First-principles data

trigonal SrCoPdO$_{6}$ in P$\bar{3}$1m, trigonal
functional: r²SCAN
remark: doubtful: a missing or small moment may come from starting with too little spin, or none
net moment: 0.23 μB per atom

tetragonal CoPt$_{3}$ in P4/mmm, tetragonal
functional: rSCAN
energy of formation: -0.11 eV per atom

HfZrSe2Te2 in P-3m1, +0.5% biaxial strain in the (0001) plane
functional: r2SCAN+D3(BJ)
strain normal to the (0001) plane: -0.276 %

rhombohedral KTlBr$_{2}$ in R$\bar{3}$m, rhombohedral
functional: HSE06
volume: 37.9 Å³ per atom